Q: What does B2GP-PLYP-D3(BJ)//ωB97X-D3(BJ) give for the gas-phase dissociation Si(allyl)(OMe)3 → Si(allyl)(OMe)2 + OCH3 (remark: not checked against measurements)?
A: The energy required to break the bond at T = 0 K is 5.14 eV.

Task: estimate the PBE0-D3(BJ)//ωB97X-D3(BJ) result for the gas-phase ion-pair formation e⁻ + SeCl(NHMe) → SeCl⁻ + NHMe⁺ (rearranged) + e⁻ (remark: not checked against measurements).
Answer: reaction threshold energy from thermochemistry at 0 K 6.21 eV

Task: estimate the r²SCAN+rVV10 result for a shorted FeCAP made of (001)-oriented Pca21 Hf<sub>0.5</sub>Zr<sub>0.5</sub>O<sub>2</sub> and (0001)-oriented, zirconium-terminated ZrB<sub>2</sub> electrodes (single-domain ordered-alloy film of 8 cation layers, abrupt interfaces, AlB<sub>2</sub>-type ZrB<sub>2</sub> coherently strained to the film, cubic fluorite as the polarization reference) (remark: not checked against measurements; the film became distorted at an interface).
Answer: out-of-plane electric field E<sub>film</sub> (negative if opposed to the polarization P) -2.4 MV/cm

Q: What does transition-state theory on optB88-vdW//r²SCAN+rVV10 give for the reaction Mo(CO)6 → Mo(CO)5* + CO* at a full inhibitor layer of trimethoxy(phenyl)silane (bound by SiPh(OMe)3 → SiC9H13O3* + ½ H2; 1.3 per nm²) on bare Mo(110) slab (1.54 nm² supercell, gas pressure 10 Pa) (remark: not checked against measurements; from a constrained structure, not a true saddle; with estimated vibrations)?
A: The log10 of the back-reaction rate constant in s⁻¹ at 250 °C is 8.9 and the base-10 logarithm of the reactive sticking coefficient, 250 °C is 0.0.